Calculated properties

Q: What does a mean-field microkinetic model on r2SCAN+rVV10//rev-vdW-DF2 (worse than guessing on published processes) give for three-step thermal ALD of Rh on the Rh(111) surface with sequential RhCl₃, HI and H₂ exposures (doses: 10 Pa for 2 s then 100 Pa for 10 s then 100 Pa for 10 s, with 5 s purges) (remark: this model missed its lab check; the slab's lower magnetic state isn't used; no growth of Rh; that may be false, as this functional puts deposition too far uphill)?
A: The net number of Rh atoms deposited per unit area per cycle at 100 °C is 0.00 atoms/nm².